r2SCAN predicts that NdEuNi4 in F-43m (remark: 4f moments left out) has a largest atom-resolved magnetic moment of 6.73 μB, a magnetisation μ<sub>0M</sub> of 0.82 T, an absolute spin polarisation at the Fermi level of 40 % and an energetic preference for ferromagnetism over the lowest-lying alternative ordering of 6 meV per magnetic atom.
r2SCAN+rVV10 gives Zn4SeS3 in P-43m a mean atomic volume of 20.1 A^3/atom.
r2SCAN+rVV10 gives Sr6Zn2As2Se5 in R-3m a net magnetic moment μ of 0.00 μB per atom.
r2SCAN gives La11ScZn12Si12 in R32 a theoretical density of 5.61 g/cm³, an energy relative to competing phases of 26 meV/atom, an E<sub>coh</sub> of 4.05 eV atom⁻¹ and a DOS at the Fermi level of 0.51 per eV per atom.
r2SCAN gives Mg<sub>9</sub>In<sub>14</sub>GeS<sub>32</sub> in P1, no. 1 an enthalpy of formation of -1.03 eV atom⁻¹.
r2SCAN gives CaLa<sub>2</sub>PdO<sub>6</sub> in P2<sub>1</sub>/c, no. 14 a net magnetic moment μ of 0.00 μB per atom.
r2SCAN gives La<sub>2</sub>AcNi<sub>6</sub>B<sub>6</sub>C<sub>3</sub> in I4/mmm, no. 139 an enthalpy of formation of -0.43 eV atom⁻¹.
r2SCAN gives an interstitial copper atom in Mg<sub>7</sub>Ti<sub>10</sub>N<sub>18</sub> in C2, no. 5 (remark: may include the filling of a band) an E<sub>bind</sub> (single Cu interstitial) of -0.27 eV.
r2SCAN+rVV10 predicts that HgIn<sub>2</sub>Se<sub>4</sub> in Fd-3m, no. 227 has a K<sub>0</sub> of 62 GPa.
r2SCAN gives a Li<sub>3</sub>Zn<sub>4</sub>SbS<sub>8</sub>(110) slab in P-4, no. 81 a surface energy γ of 0.40 J m-2.
r2SCAN gives KBa<sub>2</sub>VO<sub>5</sub> in I4/mcm, no. 140 a theoretical density of 4.66 g/cm³, an energy relative to competing phases of 58 meV/atom and an E<sub>coh</sub> of 5.44 eV atom⁻¹.
r2SCAN+rVV10 predicts that a Fe<sub>2</sub>VGa(110) slab in Fm-3m, no. 225 has a vacuum work function of 4.84 eV.